Calculated properties

DD-r2SCAN run on InGaZnO4 (space group P2/m), Ga(Zn)-V(Zn), cation-ordered cell, M = 1 μB at charge 0, M = 0 μB at charge -1 (remark: one charge is never the lowest (negative U); from an extrapolated curve; such barriers missed their lab check, and real ones can be far lower) finished: ΔE_b for hole capture, q = -1 (classical, from potential energy curves along the configuration coordinate) = 0.06 eV
DD-r2SCAN run on monoclinic HfO2, C(O)-La(Hf), O site type: 3 × Hf at mean 2.08 Å, spin polarization 1 μB at q = +2 and 2 μB at q = +1, metastable minimum used for q = +2 (remark: it has rearranged away from the named sites; one charge is never the lowest (negative U); the host also self-traps holes; from an extrapolated curve; such barriers missed their lab check, and real ones can be far lower) finished: ΔE_b for hole capture, q = +1 (classical, from potential energy curves along the configuration coordinate) = 0.45 eV
HSE06 run on Si, B(Si)-Si(i), spin-polarized, total moment 1 μB at charge state 0 and 0 μB at charge state -1 (remark: one charge is never the lowest (negative U); from an extrapolated curve; such barriers missed their lab check, and real ones can be far lower) finished: ΔE_b for electron capture, q = 0 (classical, from potential energy curves along the configuration coordinate) = 0.01 eV, ΔE_b for hole capture, q = -1 (classical, from potential energy curves along the configuration coordinate) = 0.38 eV
DD-r2SCAN run on β-Si3N4 (space group P63/m), P(Si)-O(i), N↑ − N↓ equivalent to 1 μB at q = -2 and 0 μB at q = -3, higher-lying local minimum at q = -2 (remark: it has rearranged away from the named sites; one charge is never the lowest (negative U); such barriers missed their lab check, and real ones can be far lower) finished: ΔE_b for electron capture, q = -2 (classical, from potential energy curves along the configuration coordinate) = 0.45 eV, E_b (Marcus), electron capture, q = -2 = 0.58 eV, hole capture barrier from Marcus theory (initial charge state -3) = 1.14 eV
HISS run on monoclinic ZrO2, point defect Cd(Zr), spin-polarized, total moment 0 μB at charge state 0 and 1 μB at charge state -1 (remark: a lower electronic state was found; one charge is never the lowest (negative U); one vibration describes it poorly; from an extrapolated curve; such barriers missed their lab check, and real ones can be far lower) finished: ΔE_b for electron capture, q = 0 (classical, from potential energy curves along the configuration coordinate) = 0.04 eV, E_b (Marcus), electron capture, q = 0 = 0.00 eV
r²SCAN run on HfZrO4 (space group Pc), point defect Si(Hf), spin-polarized, total moment 1 μB at charge state -1 and 0 μB at charge state -2 (remark: a lower electronic state was found; the host also self-traps holes; such barriers missed their lab check, and real ones can be far lower) finished: ΔE_b for hole capture, q = -2 (classical, from potential energy curves along the configuration coordinate) = 1.84 eV
HISS run on rutile TiO2, point defect Mn(Ti), spin-polarized, total moment 4 μB at charge state +1 and 3 μB at charge state 0 (remark: the same atoms are lower as another defect; depends on the cell's size; such barriers missed their lab check, and real ones can be far lower) finished: ΔE_b for electron capture, q = +1 (classical, from potential energy curves along the configuration coordinate) = 1.06 eV
DD-r2SCAN run on bixbyite In2O3, point defect Os(In), In site type: 6 × O at mean 2.19 Å, spin polarization 2 μB at q = +3 and 3 μB at q = +2, metastable minimum used for q = +2 (remark: the host also self-traps holes; such barriers missed their lab check, and real ones can be far lower) finished: ΔE_b for hole capture, q = +2 (classical, from potential energy curves along the configuration coordinate) = 0.02 eV, hole capture barrier from Marcus theory (initial charge state +2) = 0.01 eV
DD-r2SCAN run on 3C-SiC, point defect Pt(Si), spin-polarized, total moment 0 μB at charge state +2 and 1 μB at charge state +1 (remark: the same atoms are lower as another defect; the carrier changes its orbital on the way; from an extrapolated curve; such barriers missed their lab check, and real ones can be far lower) finished: ΔE_b for electron capture, q = +2 (classical, from potential energy curves along the configuration coordinate) = 1.95 eV
r²SCAN run on monoclinic Ga2O3, vanadium atom occupying a gallium lattice site, Ga site with O coordination number 6 and average bond distance 2.00 Å, supercell moment 1 μB for charge +1, 2 μB for charge 0 (remark: the host also self-traps holes; such barriers missed their lab check, and real ones can be far lower) finished: ΔE_b for hole capture, q = 0 (classical, from potential energy curves along the configuration coordinate) = 0.31 eV, hole capture barrier from Marcus theory (initial charge state 0) = 0.27 eV
HISS run on θ-Al2O3, point defect N(O), O site type: 4 × Al at mean 1.93 Å, spin polarization 1 μB at q = 0 and 0 μB at q = -1, metastable minimum used for q = 0 (remark: from an extrapolated curve; such barriers missed their lab check, and real ones can be far lower) finished: ΔE_b for hole capture, q = -1 (classical, from potential energy curves along the configuration coordinate) = 0.19 eV
HSE06 run on ZnO, F(O)-H(i), spin-polarized, total moment 1 μB at charge state +1 and 0 μB at charge state 0 (remark: one charge is never the lowest (negative U); the pair isn't bound at some charges; one vibration describes it poorly; from an extrapolated curve; such barriers missed their lab check, and real ones can be far lower) finished: ΔE_b for hole capture, q = 0 (classical, from potential energy curves along the configuration coordinate) = 0.00 eV
HISS run on GaN, Be(Ga)-Zn(Ga), spin-polarized, total moment 1 μB at charge state +1 and 0 μB at charge state 0 (remark: one charge is never the lowest (negative U); such barriers missed their lab check, and real ones can be far lower) finished: ΔE_b for electron capture, q = +1 (classical, from potential energy curves along the configuration coordinate) = 0.92 eV, E_b (Marcus), electron capture, q = +1 = 0.68 eV, ΔE_b for hole capture, q = 0 (classical, from potential energy curves along the configuration coordinate) = 0.01 eV, hole capture barrier from Marcus theory (initial charge state 0) = 0.01 eV
r²SCAN run on rutile GeO2 (space group P42/mnm), point defect Rh(Ge), spin-polarized, total moment 2 μB at charge state +1 and 1 μB at charge state 0 (remark: such barriers missed their lab check, and real ones can be far lower) finished: ΔE_b for electron capture, q = +1 (classical, from potential energy curves along the configuration coordinate) = 1.03 eV, E_b (Marcus), electron capture, q = +1 = 1.14 eV, ΔE_b for hole capture, q = 0 (classical, from potential energy curves along the configuration coordinate) = 0.05 eV, hole capture barrier from Marcus theory (initial charge state 0) = 0.05 eV
HISS run on MgO, point defect Au(Mg), spin-polarized, total moment 2 μB at charge state +1 and 1 μB at charge state 0 (remark: the spin is unsure; the carrier changes its orbital on the way; from an extrapolated curve; such barriers missed their lab check, and real ones can be far lower) finished: ΔE_b for electron capture, q = +1 (classical, from potential energy curves along the configuration coordinate) = 2.13 eV
r²SCAN run on zinc-blende GaAs (space group F-43m), Au on Ga's site, net spin 1 μB at charge -1 and 0 μB at charge -2 (remark: such barriers missed their lab check, and real ones can be far lower) finished: ΔE_b for electron capture, q = -1 (classical, from potential energy curves along the configuration coordinate) = 0.14 eV, E_b (Marcus), electron capture, q = -1 = 0.15 eV, hole capture barrier from Marcus theory (initial charge state -2) = 0.68 eV